Computed values

When 3C-GaP is calculated with DFT (r2SCAN), the mean sound velocity (Debye average) is 4.12 km s⁻¹, the max. P-wave velocity VP over all directions is 6.70 km s⁻¹, the minimum sound velocity over all directions is 3.15 km s⁻¹, the acoustic impedance Z (polycrystal) is 26.1 MRayl and the minimum lattice thermal conductivity at 300 K (Cahill model) is 0.90 W/(m·K).
When Sc3Rh3SiP2 (P-62m, hexagonal) is calculated with DFT (r2SCAN) (remark: metallic, and in good metals electrons carry most of the heat), the mean sound velocity (Debye average) is 3.94 km s⁻¹, the max. P-wave velocity VP over all directions is 6.80 km s⁻¹, the minimum sound velocity over all directions is 2.98 km s⁻¹, the acoustic impedance Z (polycrystal) is 42.7 MRayl and the minimum lattice thermal conductivity at 300 K (Cahill model) is 1.05 W/(m·K).
When MgAl(HPO4)(PO4)·2H2O (P2_1, monoclinic) is calculated with r²SCAN+rVV10, the mean sound velocity (Debye average) is 4.08 km s⁻¹, the max. P-wave velocity VP over all directions is 6.70 km s⁻¹, the minimum sound velocity over all directions is 3.24 km s⁻¹, the acoustic impedance Z (polycrystal) is 15.5 MRayl and the minimum lattice thermal conductivity at 300 K (Cahill model) is 1.36 W/(m·K).
When La9Ni5O19 (Fmm2, orthorhombic) is calculated with r²SCAN+U, the mean sound velocity (Debye average) is 3.38 km s⁻¹, the max. P-wave velocity VP over all directions is 6.06 km s⁻¹, the minimum sound velocity over all directions is 2.70 km s⁻¹, the acoustic impedance Z (polycrystal) is 37.2 MRayl and the minimum lattice thermal conductivity at 300 K (Cahill model) is 0.98 W/(m·K).
When Li2SrP2 (I4/mmm) is calculated with DFT (r2SCAN), the mean sound velocity (Debye average) is 4.34 km s⁻¹, the max. P-wave velocity VP over all directions is 6.66 km s⁻¹, the minimum sound velocity over all directions is 3.52 km s⁻¹, the acoustic impedance Z (polycrystal) is 18.1 MRayl and the minimum lattice thermal conductivity at 300 K (Cahill model) is 0.97 W/(m·K).
We ran DFT (r2SCAN) on Zr15WO32 (I-42m, tetragonal) and found that its mean sound velocity (Debye average) is 3.56 km s⁻¹, its max. P-wave velocity VP over all directions is 8.63 km s⁻¹, its minimum sound velocity over all directions is 2.24 km s⁻¹, its acoustic impedance Z (polycrystal) is 42.4 MRayl and its minimum lattice thermal conductivity at 300 K (Cahill model) is 1.22 W/(m·K).
When Sc4Al2O (I4/mmm) is calculated with r²SCAN+rVV10 (remark: metallic, and in good metals electrons carry most of the heat), the mean sound velocity (Debye average) is 3.68 km s⁻¹, the max. P-wave velocity VP over all directions is 8.03 km s⁻¹, the minimum sound velocity over all directions is 2.16 km s⁻¹, the acoustic impedance Z (polycrystal) is 20.5 MRayl and the minimum lattice thermal conductivity at 300 K (Cahill model) is 0.91 W/(m·K).